At the DFT (r2SCAN) level, intermetallic BaSr2Zn6Al3 (P4/mmm, no. 123) shows a nearest neighbours (Zn–Al) of 2.59 Å, a nearest neighbours (Zn–Zn) of 2.63 Å, a nearest neighbours (Sr–Zn) of 3.29 Å and a nearest neighbours (Ba–Al) of 3.43 Å.